First-principles data

MS-PBEl gives Ag1 Ga1 S1 Te1 (space group I2$_1$2$_1$2$_1$) (remark: doubtful: it includes the strain energy of another functional's geometry) an E$_{mix}$ (ref. AgGaS$_2$ and AgGaTe$_2$, both I$\bar{4}$2d) of 39.33 meV/atom.